DFT results

- Br9Rb3Sn2 (P3m1): r²SCAN+rVV10 total magnetic moment per atom 0.00 μB per atom
- cesium dichlorobromide (R-3m): r²SCAN+rVV10 top vibrational frequency ν_max at q = 0 (no LO–TO correction) 274 cm⁻¹, frequency of the most intense Raman mode in the 150–450 cm⁻¹ range 274 cm⁻¹, dS/dΩ of the strongest Raman line within 150–450 cm⁻¹ 1041.5 10⁻⁹ per cm and steradian, differential Raman cross-section per unit volume summed over all non-LO lines between 150 and 450 cm⁻¹ 1041.5 10⁻⁹ per cm and steradian, fraction of the full spectrum's integrated Raman intensity due to the strongest line from 150 to 450 cm⁻¹ 52 %
- GeLiNiRu (P4/nmm): r2SCAN current spin polarisation (positive for majority spin) 0.0 %, smallest unscreened plasma frequency for any polarisation direction 3.87 eV, maximum plasma frequency over all directions 5.46 eV, product of bulk resistivity and electron mean free path 10.1 10⁻¹⁶ Ω m², product of bulk resistivity and mean free path along the most favourable axis 8.2 10⁻¹⁶ Ω m², ρλ along the worst axis 18.8 10⁻¹⁶ Ω m²
- potarite (HgPd) (P4/mmm): r2SCAN total magnetic moment per atom 0.00 μB per atom